Relaxed structures from a DFT study of CHC adsorbed on Ru/Si-terminated CsCl-type RuSi(110) precovered with 14.4 Si per nm²

They can include metastable forms and reference structures, such as a clean host or a free molecule. Learned potentials proposed many of the starting structures, and made any amorphous part.

A slab (C2HRu32Si46), relaxed in rev-vdW-DF2 with the first 32 atoms held:
81
Lattice="10.1525 0 0 -3.3842 9.5719 0 0 0 22.5" pbc="T T F"
Ru 0.846 1.196 6
Si 3.384 1.196 6
Ru 5.922 1.196 6
Si 8.46 1.196 6
Si 0 3.59 6
Ru 2.538 3.59 6
Si 5.076 3.59 6
Ru 7.614 3.59 6
Ru -0.846 5.982 6
Si 1.692 5.982 6
Ru 4.23 5.982 6
Si 6.768 5.982 6
Si -1.692 8.375 6
Ru 0.846 8.375 6
Si 3.384 8.375 6
Ru 5.922 8.375 6
Si 0 0 8.072
Ru 2.538 0 8.072
Si 5.076 0 8.072
Ru 7.614 0 8.072
Ru -0.846 2.393 8.072
Si 1.692 2.393 8.072
Ru 4.23 2.393 8.072
Si 6.768 2.393 8.072
Si -1.692 4.786 8.072
Ru 0.846 4.786 8.072
Si 3.384 4.786 8.072
Ru 5.922 4.786 8.072
Ru -2.538 7.179 8.072
Si 0 7.179 8.072
Ru 2.538 7.179 8.072
Si 5.076 7.179 8.072
Ru 0.829 1.209 10.082
Si 3.393 1.205 10.095
Ru 5.91 1.204 10.132
Si 8.461 1.187 10.146
Si 0.008 3.59 10.147
Ru 7.614 3.59 10.123
Ru -0.857 5.991 10.133
Si -1.696 8.367 10.095
Ru 2.546 3.611 10.178
Si 5.091 3.576 10.168
Si 1.692 5.987 10.209
Ru 4.207 5.999 10.204
Si 6.789 5.976 10.167
Ru 0.883 8.349 10.152
Si 3.379 8.373 10.209
Ru 5.905 8.362 10.179
Ru 2.495 0.037 12.066
Ru 7.595 0.088 12.23
Ru -0.829 2.372 12.168
Si 1.721 2.366 12.184
Si 6.825 2.406 12.18
Si 3.434 4.747 12.179
Si 8.468 4.721 12.181
Ru 0.755 4.766 12.23
Ru 5.981 4.752 12.228
Si 5.13 7.145 12.177
Si 0.029 7.16 12.162
Si 1.718 9.55 12.162
Si -3.346 9.556 12.184
Ru 4.212 2.33 12.258
Ru -2.48 7.226 12.258
Ru 2.447 7.238 12.499
Si 3.748 0.604 14.18
Si -1.007 8.239 14.181
Si 5.521 3.09 14.346
Si 7.397 5.742 14.334
Si 9.391 0.905 14.358
Si 0.6 2.826 14.358
Si 2.859 5.261 14.41
Si 4.462 7.528 14.408
Si 7.083 1.217 14.482
Si -0.473 4.894 14.483
C 5.733 4.931 14.469
Si 3.118 2.801 14.567
Si 6.863 8.113 14.566
Si 2.415 8.764 14.647
Si 1.01 6.777 14.652
C 4.6 5.73 15.075
H 4.62 5.716 16.181

A slab (C2HRu32Si46), relaxed in rev-vdW-DF2 with the first 32 atoms held:
81
Lattice="10.1525 0 0 -3.3842 9.5719 0 0 0 22.5" pbc="T T F"
Ru 0.846 1.196 6
Si 3.384 1.196 6
Ru 5.922 1.196 6
Si 8.46 1.196 6
Si 0 3.59 6
Ru 2.538 3.59 6
Si 5.076 3.59 6
Ru 7.614 3.59 6
Ru -0.846 5.982 6
Si 1.692 5.982 6
Ru 4.23 5.982 6
Si 6.768 5.982 6
Si -1.692 8.375 6
Ru 0.846 8.375 6
Si 3.384 8.375 6
Ru 5.922 8.375 6
Si 0 0 8.072
Ru 2.538 0 8.072
Si 5.076 0 8.072
Ru 7.614 0 8.072
Ru -0.846 2.393 8.072
Si 1.692 2.393 8.072
Ru 4.23 2.393 8.072
Si 6.768 2.393 8.072
Si -1.692 4.786 8.072
Ru 0.846 4.786 8.072
Si 3.384 4.786 8.072
Ru 5.922 4.786 8.072
Ru -2.538 7.179 8.072
Si 0 7.179 8.072
Ru 2.538 7.179 8.072
Si 5.076 7.179 8.072
Si 3.41 1.23 10.107
Ru 5.891 1.205 10.134
Si 8.435 1.16 10.149
Si 5.088 3.623 10.141
Ru 7.596 3.583 10.122
Ru -0.856 5.99 10.124
Ru 4.238 5.98 10.147
Si 6.824 6.006 10.124
Si 3.355 8.32 10.126
Si -1.671 8.397 10.12
Ru 0.837 8.368 10.125
Ru 5.948 8.375 10.138
Ru 0.846 1.206 10.161
Si -0.058 3.57 10.202
Ru 2.549 3.592 10.175
Si 1.667 5.927 10.176
Si 6.778 2.378 12.116
Si -0.024 7.08 12.122
Si 5.081 7.193 12.131
Si 1.731 9.519 12.12
Si 0.05 0.031 12.218
Ru 2.688 0.189 12.202
Ru 9.148 2.23 12.233
Si 1.725 2.393 12.176
Ru 6.046 4.999 12.223
Ru 2.38 7.041 12.224
Ru 4.117 9.398 12.155
Ru 4.397 2.587 12.321
Ru 0.708 4.627 12.266
Si 3.413 4.823 12.305
Ru -2.416 7.4 12.321
Si 8.454 4.563 12.68
Si 3.963 0.808 14.24
Si -0.87 8.338 14.237
Si 5.74 3.825 14.298
Si 7.008 6.028 14.26
Si 6.328 0.253 14.413
Si -0.045 1.208 14.444
Si 1.108 6.946 14.436
Si 4.486 8.117 14.377
Si 7.929 1.928 14.456
Si 1.267 3.14 14.483
Si 3.322 6.068 14.524
Si 3.608 3.092 14.7
C 8.282 4.713 14.674
Si -0.047 4.966 14.723
Si 6.9 8.324 14.668
C 7.452 3.574 15.22
H 7.304 3.542 16.313

A slab (C2HRu32Si46), relaxed in rev-vdW-DF2 with the first 32 atoms held:
81
Lattice="10.1525 0 0 -3.3842 9.5719 0 0 0 22.5" pbc="T T F"
Ru 0.846 1.196 6
Si 3.384 1.196 6
Ru 5.922 1.196 6
Si 8.46 1.196 6
Si 0 3.59 6
Ru 2.538 3.59 6
Si 5.076 3.59 6
Ru 7.614 3.59 6
Ru -0.846 5.982 6
Si 1.692 5.982 6
Ru 4.23 5.982 6
Si 6.768 5.982 6
Si -1.692 8.375 6
Ru 0.846 8.375 6
Si 3.384 8.375 6
Ru 5.922 8.375 6
Si 0 0 8.072
Ru 2.538 0 8.072
Si 5.076 0 8.072
Ru 7.614 0 8.072
Ru -0.846 2.393 8.072
Si 1.692 2.393 8.072
Ru 4.23 2.393 8.072
Si 6.768 2.393 8.072
Si -1.692 4.786 8.072
Ru 0.846 4.786 8.072
Si 3.384 4.786 8.072
Ru 5.922 4.786 8.072
Ru -2.538 7.179 8.072
Si 0 7.179 8.072
Ru 2.538 7.179 8.072
Si 5.076 7.179 8.072
Si 5.063 3.574 10.143
Ru 7.633 3.562 10.091
Ru -0.814 5.974 10.091
Ru 4.207 5.974 10.09
Si 6.751 5.995 10.111
Si -1.682 8.393 10.143
Ru 5.922 8.4 10.09
Ru 0.846 1.21 10.164
Si 3.371 1.206 10.229
Ru 5.904 1.188 10.179
Si 8.449 1.188 10.18
Si -0.012 3.598 10.178
Ru 2.526 3.585 10.164
Si 1.697 5.997 10.179
Ru 0.848 8.396 10.179
Si 3.417 8.352 10.219
Ru 5.983 4.777 12.077
Ru -2.509 7.126 12.077
Si 1.661 2.415 12.211
Si 6.774 2.37 12.197
Ru 9.271 2.423 12.242
Ru 0.807 4.811 12.243
Si 3.406 4.841 12.154
Si 8.458 4.788 12.164
Si 0.024 7.181 12.197
Si 6.724 9.533 12.154
Ru 4.221 2.459 12.291
Ru 2.577 7.153 12.27
Ru 4.268 9.545 12.27
Ru -0.911 9.559 12.29
Si 1.699 9.567 12.258
Si 5.211 7.084 12.668
Si 0.172 2.053 14.534
Si 8.148 2.956 14.54
Si 1.508 3.941 14.534
Si 3.941 3.893 14.49
Si 6.324 4.568 14.458
Si -0.071 5.692 14.539
Si 3.514 6.371 14.494
Si -2.198 6.875 14.458
Si 5.319 8.922 14.493
Si -2.356 9.348 14.49
Si 6.975 0.909 14.565
Si 4.728 1.641 14.581
Si 1.469 7.479 14.565
Si 0.029 9.354 14.579
C 5.243 7.062 14.672
C 6.359 6.273 15.313
H 6.392 6.249 16.413

A slab (C2HRu32Si46), relaxed in rev-vdW-DF2 with the first 32 atoms held:
81
Lattice="10.1525 0 0 -3.3842 9.5719 0 0 0 22.5" pbc="T T F"
Ru 0.846 1.196 6
Si 3.384 1.196 6
Ru 5.922 1.196 6
Si 8.46 1.196 6
Si 0 3.59 6
Ru 2.538 3.59 6
Si 5.076 3.59 6
Ru 7.614 3.59 6
Ru -0.846 5.982 6
Si 1.692 5.982 6
Ru 4.23 5.982 6
Si 6.768 5.982 6
Si -1.692 8.375 6
Ru 0.846 8.375 6
Si 3.384 8.375 6
Ru 5.922 8.375 6
Si 0 0 8.072
Ru 2.538 0 8.072
Si 5.076 0 8.072
Ru 7.614 0 8.072
Ru -0.846 2.393 8.072
Si 1.692 2.393 8.072
Ru 4.23 2.393 8.072
Si 6.768 2.393 8.072
Si -1.692 4.786 8.072
Ru 0.846 4.786 8.072
Si 3.384 4.786 8.072
Ru 5.922 4.786 8.072
Ru -2.538 7.179 8.072
Si 0 7.179 8.072
Ru 2.538 7.179 8.072
Si 5.076 7.179 8.072
Ru 0.863 1.199 10.149
Si 3.407 1.25 10.111
Ru 2.532 3.601 10.139
Si 5.108 3.637 10.132
Ru 7.61 3.6 10.124
Si 1.662 5.94 10.146
Si -1.678 8.409 10.136
Ru 0.832 8.381 10.123
Si 8.43 1.143 10.158
Ru 5.918 1.207 10.151
Si -0.025 3.539 10.18
Ru -0.858 5.983 10.181
Ru 4.247 5.987 10.158
Si 6.806 6.015 10.165
Si 3.372 8.331 10.151
Ru 5.945 8.374 10.155
Si 3.329 4.812 12.134
Si -0.002 7.179 12.126
Si 1.752 9.51 12.096
Ru 2.693 0.218 12.225
Ru 9.126 2.236 12.186
Si 1.666 2.381 12.225
Si 6.708 2.482 12.156
Ru 4.304 2.585 12.231
Si 8.484 4.715 12.202
Ru 2.374 7.024 12.212
Si 5.109 7.154 12.173
Ru 4.139 9.364 12.229
Si 0.043 0.065 12.252
Ru 0.742 4.579 12.275
Ru 6.068 4.941 12.267
Ru -2.395 7.441 12.332
Si 4.067 1.026 14.164
Si -0.833 8.476 14.235
Si 4.009 3.878 14.342
Si 7.682 2.02 14.382
Si 7.463 5.895 14.374
Si 3.264 6.172 14.404
Si 6.298 0.149 14.467
Si -0.264 1.276 14.481
Si -0.412 5.13 14.485
Si 1.036 6.962 14.452
Si 4.575 8.092 14.459
Si 0.913 3.267 14.689
Si 6.298 3.953 14.692
Si 6.996 8.259 14.669
C 2.659 2.971 15.289
C 3.012 1.685 15.59
H 2.377 1.006 16.177

A slab (C2HRu32Si46), relaxed in rev-vdW-DF2 with the first 32 atoms held:
81
Lattice="10.1525 0 0 -3.3842 9.5719 0 0 0 22.5" pbc="T T F"
Ru 0.846 1.196 6
Si 3.384 1.196 6
Ru 5.922 1.196 6
Si 8.46 1.196 6
Si 0 3.59 6
Ru 2.538 3.59 6
Si 5.076 3.59 6
Ru 7.614 3.59 6
Ru -0.846 5.982 6
Si 1.692 5.982 6
Ru 4.23 5.982 6
Si 6.768 5.982 6
Si -1.692 8.375 6
Ru 0.846 8.375 6
Si 3.384 8.375 6
Ru 5.922 8.375 6
Si 0 0 8.072
Ru 2.538 0 8.072
Si 5.076 0 8.072
Ru 7.614 0 8.072
Ru -0.846 2.393 8.072
Si 1.692 2.393 8.072
Ru 4.23 2.393 8.072
Si 6.768 2.393 8.072
Si -1.692 4.786 8.072
Ru 0.846 4.786 8.072
Si 3.384 4.786 8.072
Ru 5.922 4.786 8.072
Ru -2.538 7.179 8.072
Si 0 7.179 8.072
Ru 2.538 7.179 8.072
Si 5.076 7.179 8.072
Ru 5.938 1.189 10.12
Si 5.094 3.616 10.097
Ru 7.657 3.562 10.15
Si 1.68 5.955 10.144
Ru 4.225 5.97 10.107
Si 6.789 6.027 10.099
Si -1.68 8.416 10.147
Ru 0.809 8.405 10.145
Ru 5.901 8.379 10.112
Ru 0.86 1.191 10.22
Si 3.403 1.22 10.173
Si 8.449 1.179 10.186
Si -0.001 3.562 10.203
Ru 2.489 3.608 10.174
Ru -0.833 5.964 10.161
Si 3.351 8.338 10.15
Si 6.788 2.391 12.136
Ru 4.344 2.49 12.121
Si 8.434 4.805 12.121
Ru 5.973 4.909 12.123
Si 5.045 7.144 12.149
Si 6.608 9.507 12.148
Si 1.798 2.444 12.241
Ru 2.402 7.07 12.153
Si -0.026 7.214 12.153
Ru -2.491 7.3 12.184
Ru 4.128 9.434 12.205
Si 1.712 9.558 12.193
Si 3.477 4.819 12.253
Ru 2.66 0.097 12.402
Ru 9.265 2.293 12.367
Ru 0.736 4.712 12.39
Si 0.868 0.969 14.047
Si 7.2 5.713 14.208
Si 5.916 3.692 14.27
Si -0.844 4.647 14.407
Si 3.172 5.891 14.436
Si 0.851 6.326 14.373
Si 4.529 7.853 14.421
Si 6.492 0.063 14.501
Si 7.644 2.075 14.486
Si 3.866 2.676 14.543
Si 1.757 3.594 14.476
Si 6.97 8.135 14.48
Si -0.769 8.153 14.454
Si 4.11 0.377 14.589
C -0.856 2.812 14.744
C 0.479 2.369 15.276
H 0.585 2.187 16.355

A slab (C2HRu32Si46), relaxed in rev-vdW-DF2 with the first 32 atoms held:
81
Lattice="10.1525 0 0 -3.3842 9.5719 0 0 0 22.5" pbc="T T F"
Ru 0.846 1.196 6
Si 3.384 1.196 6
Ru 5.922 1.196 6
Si 8.46 1.196 6
Si 0 3.59 6
Ru 2.538 3.59 6
Si 5.076 3.59 6
Ru 7.614 3.59 6
Ru -0.846 5.982 6
Si 1.692 5.982 6
Ru 4.23 5.982 6
Si 6.768 5.982 6
Si -1.692 8.375 6
Ru 0.846 8.375 6
Si 3.384 8.375 6
Ru 5.922 8.375 6
Si 0 0 8.072
Ru 2.538 0 8.072
Si 5.076 0 8.072
Ru 7.614 0 8.072
Ru -0.846 2.393 8.072
Si 1.692 2.393 8.072
Ru 4.23 2.393 8.072
Si 6.768 2.393 8.072
Si -1.692 4.786 8.072
Ru 0.846 4.786 8.072
Si 3.384 4.786 8.072
Ru 5.922 4.786 8.072
Ru -2.538 7.179 8.072
Si 0 7.179 8.072
Ru 2.538 7.179 8.072
Si 5.076 7.179 8.072
Ru 0.819 1.184 10.089
Ru 5.895 1.211 10.145
Si 3.382 1.276 10.145
Ru 2.566 3.601 10.093
Si 5.107 3.616 10.113
Ru 7.625 3.578 10.124
Si 6.8 6.037 10.129
Ru 0.859 8.347 10.114
Si -1.666 8.416 10.147
Ru 5.882 8.379 10.134
Si 8.439 1.17 10.177
Si 0.026 3.521 10.206
Ru -0.846 5.953 10.171
Si 1.667 5.952 10.187
Ru 4.215 5.992 10.167
Si 3.352 8.34 10.18
Ru 2.641 0.101 12.115
Si 0.055 0.047 12.179
Ru 9.219 2.254 12.243
Si 6.796 2.4 12.209
Si -1.601 4.672 12.178
Si 3.347 4.789 12.159
Ru 6.068 4.912 12.174
Si -0.055 7.185 12.186
Si 5.074 7.185 12.191
Ru -2.534 7.34 12.192
Si 1.682 9.537 12.185
Ru 4.095 9.454 12.226
Ru 4.321 2.565 12.256
Ru 0.86 4.594 12.251
Ru 2.386 7.051 12.29
Si 1.792 2.34 12.76
Si 7.378 5.724 14.128
Si 4.861 4.177 14.185
Si -0.062 1.326 14.433
Si -0.396 5.366 14.39
Si 7.079 8.379 14.447
Si 6.584 0.484 14.499
Si 4.459 1.691 14.457
Si 3.071 5.944 14.508
Si 0.955 7.348 14.503
Si 4.474 8.027 14.517
Si -0.749 9.12 14.522
Si 7.996 2.407 14.596
C 1.668 2.141 14.72
Si 1.453 4.044 14.727
C 2.787 1.315 15.34
Si 6.751 4.147 15.865
H 2.852 1.316 16.44
